DFT results

Within vdW-DF-cx, the (110) surface of MgCdTe2 (Pmn21) (11.9 Å film) (remark: doubtful: it includes the strain energy of another functional's geometry) is found to have a surface energy of 0.36 J/m2.

Within DFT-PBEsol, the (10-10) CrBaS3 surface (#194) (slab thickness = 11.4 Å) is found to have a surface energy of 0.33 J/m2.

Within LAK, the (110) anatase titanium dioxide surface (slab thickness = 4.0 Å) (remark: doubtful: it includes the strain energy of another functional's geometry) is found to have a surface energy of 1.87 J/m2. When TiO2 (anatase, I41/amd) is measured, the mean surface energy is 0.7 J/m².

the (10-10) Al3PtTa2 surface (#194) (slab thickness = 4.5 Å) was studied in SOGGA (remark: doubtful: it includes the strain energy of another functional's geometry), where its surface energy equals 2.45 J/m2.

Within optB88-vdW, the (110) La2AsSe surface (#123) (slab thickness = 12.1 Å) (remark: doubtful: it includes the strain energy of another functional's geometry) is found to have a surface energy of 0.71 J/m2.

Within PET-OMat-S (machine-learned potential), the (0001) AlPd2Sc4 surface (#166) (slab thickness = 7.3 Å) is found to have a surface energy of 0.85 J/m2.

the (010) Zn5Ni2La surface (#71) (slab thickness = 10.8 Å) was studied in BLYP (remark: doubtful: it includes the strain energy of another functional's geometry), where its surface energy equals 1.16 J/m2.

Within SOGGA, the (110) IrVNbTi surface (#216) (slab thickness = 6.5 Å) (remark: doubtful: it includes the strain energy of another functional's geometry) is found to have a surface energy of 2.89 J/m2.

the (11-20) platinum monoboride surface (#164) (slab thickness = 9.2 Å) was studied in r²SCAN+SOC (remark: doubtful: it includes the strain energy of another functional's geometry), where its surface energy equals 1.90 J/m2.

Within HSE12, the (11-20) Ti4C3Bi surface (#166) (slab thickness = 7.9 Å) (remark: doubtful: it includes the strain energy of another functional's geometry) is found to have a surface energy of 2.38 J/m2.

Within PET-OMat-S (machine-learned potential), the (100) Al2V5 surface (#12) (slab thickness = 4.6 Å) is found to have a surface energy of 2.26 J/m2.

the (11-20) lutetium oxyselenide surface (#164) (slab thickness = 5.6 Å) was studied in PBEsol+D3 (remark: doubtful: it includes the strain energy of another functional's geometry), where its surface energy equals 1.61 J/m2.